Computed values

a learned potential, on a structure that the potential relaxed and DFT didn't predicts that Li5BO4 (Amm2, No. 38) has a mean atomic volume of the structure optimised with a machine-learned potential and not with DFT of 9.35 A^3/atom, a MLFF formation energy E_form of the MLFF-optimised structure without DFT re-optimisation of -2.275 eV atom⁻¹ and a MLIP energy above competing phases (MLIP-relaxed structure, no DFT relaxation) of 130 meV atom⁻¹. a learned potential, on a structure that the potential relaxed and DFT didn't gives RuTiLiO4 (Imm2, No. 44) a mean atomic volume of the structure optimised with a machine-learned potential and not with DFT of 10.13 A^3/atom, a MLFF formation energy E_form of the MLFF-optimised structure without DFT re-optimisation of -2.262 eV atom⁻¹ and a MLIP energy above competing phases (MLIP-relaxed structure, no DFT relaxation) of 24 meV atom⁻¹.